Simulation summary

## gaseous PtF3, name: platinum trifluoride
binary-encounter-Bethe (BEB) theory on Hartree-Fock orbitals with an ωB97M-V threshold results
remark: not checked against measurements; Hartree-Fock's electronic state may differ from DFT's
electron-impact TICS at 15 eV: 0.0717 Å²
electron-impact TICS at 20 eV: 0.874 Å²
electron-impact TICS at 30 eV: 3.17 Å²
electron-impact TICS at 50 eV: 5.65 Å²
electron-impact TICS at 70 eV: 6.70 Å²
electron-impact TICS at 100 eV: 7.22 Å²

## gaseous ZrF2Cl2, name: dichlorodifluorozirconium
binary-encounter-Bethe (BEB) theory on Hartree-Fock orbitals with an ωB97M-V threshold results
remark: not checked against measurements; Hartree-Fock's electronic state may differ from DFT's
electron-impact TICS at 15 eV: 0.612 Å²
electron-impact TICS at 20 eV: 2.81 Å²
electron-impact TICS at 30 eV: 6.34 Å²
electron-impact TICS at 50 eV: 9.54 Å²
electron-impact TICS at 70 eV: 10.5 Å²
electron-impact TICS at 100 eV: 10.6 Å²